{"compound": "Si3H8* → SiH3SiHSiH3* + H* on Co/Si-terminated CoSi2(110)", "method": "optB88-vdW//rev-vdW-DF2", "remark": "the same calculation in rev-vdW-DF2 missed its lab check; a lower path, on which other bonds change too, may exist; it probably has a faster way to split; only an estimate, as no saddle converged; a reactant or product has no intact minimum", "transition-state energy referenced to the vapor-phase reactant [eV]": -0.37}
{"compound": "MoO2Cl2* dissociation to MoOCl2* + O* on H/Mo(110) with 10.7 H atoms/nm²", "system": "slab area 1.12 × 10⁻¹⁴ cm² per cell", "method": "r2SCAN+rVV10//rev-vdW-DF2", "remark": "the same calculation in rev-vdW-DF2 missed its lab check on clean surfaces' barriers; the layer rearranges into a higher form than its reference, and a lower one may exist", "transition-state energy referenced to the vapor-phase reactant [eV]": -4.21, "transition-state energy relative to that on the clean surface, both referenced to the gas phase [eV]": 1.00}
{"compound": "surface reaction cyclo[CH(CH2CH3)CH2CH2CH2CH2](ads) → cyclo[C(CH2CH3)CH2CH2CH2CH2](ads) + H(ads) on Ir(111)", "method": "RPBE//rev-vdW-DF2", "remark": "further bonds break past the saddle", "transition-state energy referenced to the vapor-phase reactant [eV]": 1.24}
{"compound": "elementary step AlH2I* → AlHI* + H* on the Al-terminated (110) surface of γ-TiAl", "method": "r2SCAN+rVV10//rev-vdW-DF2", "remark": "the same calculation in rev-vdW-DF2 missed its lab check; the slab's lower magnetic state isn't used", "transition-state energy referenced to the vapor-phase reactant [eV]": -2.36}
{"compound": "reaction TiCpCl3* → Ti(cyclo[CCHCHCHCH])Cl3* + H* on Si-terminated C49-TiSi2(021) (axes a < c < b)", "method": "RPBE//rev-vdW-DF2", "remark": "further bonds break past the saddle", "transition-state energy referenced to the vapor-phase reactant [eV]": 1.92}
{"compound": "SiHF3(ads) → SiHF2(ads) + F(ads) on the W(110) surface", "method": "RPBE//rev-vdW-DF2", "remark": "it probably has a faster way to split; the saddle is mainly another motion than the bond's breaking", "transition-state energy referenced to the vapor-phase reactant [eV]": 0.78}
{"compound": "reaction Al(CH3CH(CH2)CH3)3* → Al(CH3CH(CH2)CH3)2* + CH3CH(CH2)CH3* on Al/Ni-terminated NiAl(110) precovered with 1.8 (Cp) per nm²", "system": "slab area 1.64 × 10⁻¹⁴ cm² per cell", "method": "RPBE//rev-vdW-DF2", "remark": "the saddle has no imaginary mode on a rigid slab; getting through the layer probably has a higher barrier", "transition-state energy referenced to the vapor-phase reactant [eV]": 1.45}
{"compound": "reaction HCOOH* → HCO* + OH* on Ru(10-15) precovered with 0.6 cymene per nm²", "system": "1.69 nm² cell, cymene: p-cymene", "method": "r2SCAN+rVV10//rev-vdW-DF2", "remark": "the same calculation in rev-vdW-DF2 missed its lab check on clean surfaces' barriers; the search may have missed a lower arrangement of the layer; any barrier to entering the layer is left out", "transition-state energy referenced to the vapor-phase reactant [eV]": -1.07}
{"compound": "reaction Cu(P(CH3)3)(acac)* → Cu(acac)* + P(CH3)3* on Al-terminated θ-CuAl2(001)", "system": "acac: acetylacetonate", "method": "optB88-vdW//rev-vdW-DF2", "remark": "the same calculation in rev-vdW-DF2 missed its lab check; the barrier may be far too high, as the path may not begin at the reactant's lowest pose", "transition-state energy referenced to the vapor-phase reactant [eV]": -3.38}
{"compound": "reaction Al(CH3)2Cl* → Al(CH3)Cl* + CH3* on Al/Co-terminated CoAl(110) precovered with 1.9 (EtCp) per nm²", "system": "slab area 1.6 × 10⁻¹⁴ cm² per cell", "method": "RPBE//rev-vdW-DF2", "transition-state energy referenced to the vapor-phase reactant [eV]": 0.38}
{"compound": "the reaction NH3* → NH2* + H* on Mo/N-terminated β-Mo2N(001)", "method": "optB88-vdW//rev-vdW-DF2", "remark": "the same calculation in rev-vdW-DF2 missed its lab check", "transition-state energy referenced to the vapor-phase reactant [eV]": -0.14}
{"compound": "cyclo[CH2CH2CH2CHCH]* → cyclo[CH2CH2CHCHCH]* + H* on Al/Sc-terminated Al3Sc(111)", "method": "RPBE//rev-vdW-DF2", "transition-state energy referenced to the vapor-phase reactant [eV]": 0.91}